[LDA] trigonal HfZrO (#156): calculated band gap = 0.00 eV